Task: estimate the r2SCAN+rVV10 result for a rearranged surface-fluorinated m-HfO₂(1̄11) slab bearing F, with a further 2 F substituted for each of 4.6 O atoms per nm² (periodic surface cell, 1.31 nm² in area) (remark: a rebuilt layer, which a real surface needn't reach; from a provisional projection).
Answer: mean ICOHP per F-Hf bond, added F with 2 Hf neighbors -4.13 eV and mean F-Hf bond order (ICOBI) for added F bonded to 2 Hf 0.42